Computed values

| formula | symmetry | case | method | EA [eV] |
|---|---|---|---|---|
| MoTiSr2O6 | C2/m | (100) surface, outermost layer 2 O, subsurface Sr2TiMoO2, from the bulk band edges | HSE06 hybrid DFT | 4.2 |